PBEsol gives CsH2I (space group Pmmn) (+0.8% biaxial strain in the (001) plane) (remark: without LO-TO splitting) a top optical phonon of 4070 cm⁻¹.
PET-OMat-S (machine-learned potential) predicts that V2Mn3Al (space group Cmmm) (under uniaxial strain of -0.8% in the [100] direction) (remark: without LO-TO splitting) has a top optical phonon of 410 cm⁻¹.